Calculated properties

At the HSE06 on r2SCAN geometries level, heavily doped InSb (F-43m) with 3.12% substitution of Sb by Se ([Se] = 4.5×10²⁰ cm⁻³) (neutral dopants in a periodic supercell, lattice constants fixed at the undoped r2SCAN+rVV10 values, without SOC) (remark: not checked against measurements) shows a band velocity relative to the undoped band's (corrected for the array's band folding, at the Fermi surface) of 1.03, a spectral weight kept by the unfolded band (at the Fermi surface) of 93 %, a share of the band on Se (at the Fermi surface) of 3.6 % and a share of the band on the replaced atom before doping (at the Fermi surface) of 1.5 %.

According to hybrid DFT (HSE06), the Mg-Mg pair (MgAl–MgAl) in 2H-aluminium nitride (lowest formation energy configuration for each q) (remark: not checked against measurements) has a lowest principal value of the elastic dipole (positive if it expands the crystal) (charge 0) of 5.2 eV, a middle principal value of the elastic dipole (positive if it expands the crystal) (charge 0) of 18.8 eV and a highest principal value of the elastic dipole (positive if it expands the crystal) (charge 0) of 19.6 eV.

According to PBE0-D3(BJ)//ωB97X-D3(BJ), the gas-phase ion-pair formation e⁻ + LaCl2(OSiMe3) → LaCl2⁺ + OSiMe3⁻ + e⁻ (remark: not checked against measurements) has a thermochemical threshold energy at 0 K of 8.76 eV.

According to HSE06 on r2SCAN geometries, an O atom (bonded to 2 Ga and 1 Zn; 4.00 Å from the defect) at an O vacancy (charge 0; the missing O was bonded to 1 In, 1 Ga and 1 Zn; nearest metals Ga at 1.5 Å, In at 1.6 Å, Zn at 2.2 Å, Ga at 3.3 Å and Ga at 3.6 Å) in amorphous 1:4:1 indium-gallium-zinc oxide (remark: such values missed their lab check; a learned potential made the glass) has a quadrupole coupling C_Q of ¹⁷O of 4.52 MHz.

At the r2SCAN+rVV10 level, one Ta atom on free-standing monolayer 1H-MoS₂ with one S vacancy in the top face, under 4% biaxial tensile strain (binding site reached from above the sheet) (remark: this method missed its lab check) shows a height above the sheet's mid-plane of 1.18 Å.

According to DD-PBE0 on HSE06 geometries, Mo on Ti's site in rutile TiO2 (P42/mnm) (charge +1, spin 1/2, about Cs symmetry, nucleus: O with 1 Mo at 1.79 Å and 2 Ti at 2.15 Å, 1.79 Å from the atom with the most spin) (remark: its structure isn't quite that of the measured centre) has an isotropic ¹⁷O hyperfine coupling a of 3.94 MHz, an axial ¹⁷O hyperfine coupling b (A∥ = a + 2b) of 2.18 MHz, a quadrupole coupling eQVzz/h of ¹⁷O of 0.38 MHz and a net spin on the atom (in its Voronoi cell) of -0.021 electrons.

At the DFT (r2SCAN) level, a Ga atom (neighbours O at 1.81, 1.84 and 1.91 Å; H at 1.54 Å; nearest metal Zn at 3.03 Å; 1.54 Å from the defect) at an O vacancy holding one H (charge +1; as H on metal; the missing O was bonded to 2 Ga and 1 Zn; nearest metals Ga at 2.1 Å, Zn at 2.4 Å, Ga at 2.5 Å, Ga at 2.6 Å and Zn at 3.2 Å) in amorphous Ga-Zn oxide (Ga:Zn = 2:1) (remark: such values missed their lab check; a learned potential made the glass) shows a quadrupole coupling C_Q of ⁷¹Ga of 26.6 MHz and a field-gradient asymmetry η of 0.46.

At the DFT (r2SCAN) level, C on Si's site with added H near the interface of SiO2 on 4H-SiC(11-20) (0.9 Å into the 4H-SiC from interface 1) (remark: one site in one model; a metastable level in HSE06; its depth differs with its charge; the same calculation in HSE06 missed its lab check) shows a transition level above valence band of 4H-SiC (+1/0) of 1.48 eV and a transition level above valence band of 4H-SiC (0/-1) of 1.00 eV.